Calculated properties

With DFT (r2SCAN), we obtain for Gd3RuO7 [Cmc2_1, no. 36] a Gd RMS displacement per axis at 0 K of 0.032 Å, a Ru RMS displacement per axis at 0 K of 0.030 Å and an O RMS displacement per axis at 0 K of 0.058 Å. Calculations on garnet-type Ca3Rh2Ge3O12 with DFT (r2SCAN) yield a Ca RMS displacement per axis at 0 K of 0.047 Å, a Rh RMS displacement per axis at 0 K of 0.029 Å, a Ge RMS displacement per axis at 0 K of 0.034 Å and an O RMS displacement per axis at 0 K of 0.053 Å. With DFT (r2SCAN), we obtain for rock-salt niobium carbide [Fm-3m, no. 225] a Nb RMS displacement per axis at 0 K of 0.033 Å and a C RMS displacement per axis at 0 K of 0.051 Å. Calculations on ScRhSi [Pnma] with DFT (r2SCAN) yield a Sc RMS displacement per axis at 0 K of 0.045 Å, a Rh RMS displacement per axis at 0 K of 0.034 Å and a Si RMS displacement per axis at 0 K of 0.047 Å. With DFT (r2SCAN), we obtain for LaYZn2As2O2 [P4mm, no. 99] a La RMS displacement per axis at 0 K of 0.034 Å, an Y RMS displacement per axis at 0 K of 0.038 Å, a Zn RMS displacement per axis at 0 K of 0.048 Å, an As RMS displacement per axis at 0 K of 0.043 Å and an O RMS displacement per axis at 0 K of 0.056 Å. Calculations on Fe4O5 [Cmcm, no. 63] with r2SCAN+U yield a Fe RMS displacement per axis at 0 K of 0.041 Å and an O RMS displacement per axis at 0 K of 0.055 Å. With DFT (r2SCAN), we obtain for eta-AuSn4 [Ccce, no. 68] an Au RMS displacement per axis at 0 K of 0.040 Å and a Sn RMS displacement per axis at 0 K of 0.046 Å. Calculations on MgPt5P [P4/mmm, no. 123] with DFT (r2SCAN) yield a Mg RMS displacement per axis at 0 K of 0.053 Å, a Pt RMS displacement per axis at 0 K of 0.029 Å and a P RMS displacement per axis at 0 K of 0.045 Å. Calculations on BaSrGa4O8 [Imm2] with DFT (r2SCAN) yield a Ba RMS displacement per axis at 0 K of 0.041 Å, a Sr RMS displacement per axis at 0 K of 0.040 Å, a Ga RMS displacement per axis at 0 K of 0.038 Å and an O RMS displacement per axis at 0 K of 0.061 Å. Calculations on CaLaFeTaO6 [Pc, no. 7] with r2SCAN+U yield a Ca RMS displacement per axis at 0 K of 0.050 Å, a La RMS displacement per axis at 0 K of 0.034 Å, a Fe RMS displacement per axis at 0 K of 0.041 Å, a Ta RMS displacement per axis at 0 K of 0.027 Å and an O RMS displacement per axis at 0 K of 0.058 Å. With DFT (r2SCAN), we obtain for cobalt monogermanide (CoGe) [Pnma, no. 62] a Co RMS displacement per axis at 0 K of 0.038 Å and a Ge RMS displacement per axis at 0 K of 0.037 Å. Calculations on Sr2AgPtO6 [P21/c] with DFT (r2SCAN) yield an Ag RMS displacement per axis at 0 K of 0.036 Å, a Sr RMS displacement per axis at 0 K of 0.042 Å, a Pt RMS displacement per axis at 0 K of 0.028 Å and an O RMS displacement per axis at 0 K of 0.062 Å. With DFT (r2SCAN), we obtain for ZnPtTeO6 [P-31c] a Zn RMS displacement per axis at 0 K of 0.044 Å, a Pt RMS displacement per axis at 0 K of 0.025 Å, a Te RMS displacement per axis at 0 K of 0.028 Å and an O RMS displacement per axis at 0 K of 0.052 Å. With DFT (r2SCAN), we obtain for vanadium arsenide (VAs) [Cmcm, no. 63] a V RMS displacement per axis at 0 K of 0.042 Å and an As RMS displacement per axis at 0 K of 0.037 Å. With r2SCAN+rVV10, we obtain for SnSb4Se7 [P-3m1, no. 164] a Sn RMS displacement per axis at 0 K of 0.045 Å, a Sb RMS displacement per axis at 0 K of 0.046 Å and a Se RMS displacement per axis at 0 K of 0.046 Å. With DFT (r2SCAN), we obtain for Ca6FeN5 [P6_3/mcm, no. 193] a Ca RMS displacement per axis at 0 K of 0.049 Å, a Fe RMS displacement per axis at 0 K of 0.041 Å and a N RMS displacement per axis at 0 K of 0.064 Å.